Simulation summary

When TS(SiF4 + SiH2Cl2 → SiHCl2SiF3 + HF, gas-phase silylation) (on the singlet potential energy surface) is calculated with ωB97X-D3(BJ), the forming H–F bond length is 1.15 angstrom and the forming-bond H-F Mayer BO is 0.43.

When the Ta(OH)2F3 + H2O → Ta(OH)3F2 + HF TS (protolysis, gas phase) (on the singlet potential energy surface) is calculated with ωB97X-D3(BJ), the forming H–F bond length is 0.94 angstrom and the forming-bond H-F Mayer BO is 0.92.